r2SCAN, initial state alone run on Lu4Al2O9 in P21/c, element: Al finished: site-averaged Al 2p3/2 BE (initial-state approximation) = 68.70 eV, site-to-site spread (max − min) of Al 2p3/2 binding energies in the initial-state approximation = 0.11 eV